compound	space group	case	method	remark	MFP below which phonons contribute 50% of the lattice thermal conductivity [nm]
GaInZnO4	R3m	Fe substitutional on In, BTE-RTA, 300 K, ordered host, q = 0, spin moment 5 μB per defect, n_def = 1 × 10²⁰ cm⁻³	HSE06 (partly with r²SCAN force constants) + T-matrix and Boltzmann transport	the same calculation in r2SCAN missed its lab check; leaves out scattering by the defect's spin or reorientation; the real, disordered material conducts heat much less well	160